DFT results

LaY3Sb2Se2 (Pm, no. 6) (-1% biaxial strain in the (100) plane) was studied in PET-OMAD-S (machine-learned potential) (remark: without LO-TO splitting), where its ω_max(Γ) equals 191 cm⁻¹.
P8Se3S (Cm) was studied in M08-HX, where its calculated band gap equals 2.3 eV.
Within optB88-vdW, CsAgAu2Se2 (C2/m, no. 12) (remark: doubtful: it relaxed to a cell whose proportions differ from the given one's by over 8%) is found to have an average volume per atom of 31 Å³ per atom.
ordered NiGa0.5Al0.5 (P63/mmc, no. 194) was studied in HSE, where its density of states within about 0.2 eV of the Fermi energy equals 0.320 states/eV per atom.
TiNiIn (P63/mmc) was studied in PET-OMat-S (machine-learned potential), where its elastic stiffness constant C44 equals 38.85 GPa, its isotropic Poisson ratio (VRH) equals 0.348, its longitudinal wave velocity of the polycrystalline aggregate equals 4.711 km s⁻¹, its isotropic aggregate VS equals 2.276 km s⁻¹ and its ΘD (elastic) equals 303.1 K.
Within N12, RbIBr (C2/m, no. 12) is found to have a relative permittivity εr (electronic contribution, averaged over directions) of 3.355 and a long-wavelength index of refraction (isotropic average) of 1.832.
BaPdAlSi2 (I-4m2, no. 119) was studied in SevenNet-0 (machine-learned potential), where its minimum optical phonon frequency ω_min at the Γ point (imaginary modes negative) equals -36.02 cm⁻¹.
Al4SiGe3P4 (Cm) (+2% biaxial strain in the (001) plane) was studied in PBEsol+D3, where its calculated band gap equals 0.3 eV.
Within r²SCAN, LiAlI4 (I-4, no. 82) is found to have a largest normal-mode wavenumber at the simulation cell's Brillouin-zone center of 344.6 cm⁻¹.
Al4BAs3Sb2 (Cm, no. 8) was studied in GGA-PBEsol, where its minimum optical phonon frequency ω_min at the Γ point (imaginary modes negative) equals 61.32 cm⁻¹.
Within TASK, Mn2GeS4 (I-42m) is found to have a max. atomic spin moment ms of 4.216 Bohr magnetons. In the lab, Mn2GeS4 (orthorhombic, Pnma) shows an ordered moment of 4.7 μB (for Mn, 4.2 K).
Mg3Cd3Se5Te (P3m1) (-1.6% uniaxial strain along [0001]) was studied in HSE, where its calculated band gap equals 1.4 eV.
Within GGA-PBEsol, AuPAs (P3m1, no. 156) is found to have a calculated band gap of 0.0 eV.
W5Mo (P4/mmm) was studied in vdW-DF2, where its density of states within about 0.2 eV of the Fermi energy equals 0.531 states/eV per atom.
NbW (Fd-3m, no. 227) (-1% uniaxial strain along [001]) was studied in GGA-PBEsol, where its minimum optical phonon frequency ω_min at the Γ point (imaginary modes negative) equals 172.3 cm⁻¹.
Within GGA-PBEsol, Ca5VO6 (C2/m) (+1% uniaxial strain along [010]) (remark: not the ground state) is found to have a max. atomic spin moment ms of 2.245 Bohr magnetons, a total energy per atom referenced to zero strain of 0.765 meV atom⁻¹ and an applied uniaxial stress (σ > 0 for tension) of 1.925 GPa.
Within HSE, HfIrCoIn (Imm2, no. 44) is found to have a calculated band gap of 0.0 eV.
RbLi7O4 (P-43m) was studied in HSE, where its density equals 2.602 g/cm^3, its mean nearest-neighbour (NN) spacing equals 2.097 Å, its lattice parameter a equals 5.019 Å, its average distance between Li and its 4 nearest neighbours equals 2.148 Å and its average distance between Rb and its 4 nearest neighbours equals 2.421 Å.
Within BEEF-vdW, CaRhSi3 (I4mm) is found to have a density of states within about 0.2 eV of the Fermi energy of 0.401 states/eV per atom.
LaLiAuAg (R3m, no. 160) was studied in r²SCAN, where its electrical resistivity at 300 K equals 122 μΩ-cm.
NaAlPH (P63mc, no. 186) was studied in GGA-PBEsol, where its density equals 1.979 g/cm^3, its mean nearest-neighbour (NN) spacing equals 2.023 Å, its lattice parameter a equals 3.846 Å, its unit cell dimension c equals 10.74 Å and its average distance from the Na site to its 3 nearest neighbors equals 2.383 Å.
Hf2C (P-31m, no. 162) was studied in r2SCAN+SOC, where its calculated band gap equals 0.0 eV.
PtPdGeSi (Pmn21) (on the lattice of PtNiGeSi) was studied in HSEsol+SOC, where its calculated band gap equals 0.0 eV.
Within BEEF-vdW, SrPtGa2 (R-3m) is found to have an average volume per atom of 23 Å³ per atom.